Computed values

When Mo (space group Im-3m) (+1.6% biaxial strain in the (111) plane, other dimensions held) is calculated with EAM (force field), the energy relative to the unstrained cell is 14.34 meV/atom and the mean in-plane stress, positive in tension is 8.826 GPa.